Cs2CaHgF6 (R3)
functional: r2SCAN
energy of formation: -2.90 eV/atom

Zr2SiAsS2 (#115)
functional: r2SCAN
energy of formation: -1.32 eV/atom